Simulation summary

Calculations on LiO12Pu3Tl2 (C2/m) with r²SCAN+U yield a depth of the other spin channel's band edge below the valence band maximum of 0.07 eV and an opposite-spin conduction band edge above the CBM of 0.10 eV.
With DFT (r2SCAN), we obtain for GeRu2Sc (P4/mmm) a Bader volume averaged over Sc sites of 9.1 Å3, a Bader volume averaged over Ru sites of 17.5 Å3 and a Bader volume averaged over Ge sites of 14.2 Å3.
Calculations on Na6(PO4)2·H2O (C2/c) with DFT (r2SCAN) yield an effective mass of electrons of 0.50 mₑ.
Calculations on CsMg(NH)(NH2) (Pnma) with DFT (r2SCAN) yield a shortest N–H bond length of 1.02 angstrom, a shortest Mg–N bond length of 2.10 angstrom and a shortest Cs–N bond length of 3.21 angstrom.
With r²SCAN+rVV10 shifted to the HSE06 gap, we obtain for As2HgK2Na2 (R-3m) a long-wavelength limit of the optical refractive index n∞ of 2.41, an optical dielectric constant of 5.79, an index of refraction at 589 nm of 2.92, an optical anisotropy Δn in the long-wavelength limit of 0.709, a 589 nm birefringence of 1.091 and a photon energy at which the direct absorption coefficient reaches 1 μm⁻¹ of 1.83 eV.
Calculations on SbAs3 (R-3m) with r²SCAN+rVV10 yield a first-neighbor distance r(As–As) of 2.50 angstrom and a shortest Sb–As bond length of 2.73 angstrom.
Calculations on Pd2Pt3Sc4 (C2/m) with DFT (r2SCAN) yield an interband ε2 at 0.5 eV of 78, an interband ε2 at 0.75 eV of 56, an interband ε2 at 1 eV of 36, an interband ε2 at 1.25 eV of 23, an interband ε2 at 1.5 eV of 18 and an interband ε2 at 2 eV of 12.
Calculations on BF5Tl (P-1) with DFT (r2SCAN) yield a per-atom electron population of the occupied Tl(6s) states of 1.3, a thallium 6s band centre (filled states only, valence band top at zero) of -2.11 eV, a per-atom electron population of the occupied Tl(6p) states of 0.4, a thallium 6p band centre (filled states only, valence band top at zero) of -3.87 eV, a per-atom electron population of the occupied B(2p) states of 0.8 and a boron 2p band centre (filled states only, valence band top at zero) of -5.65 eV.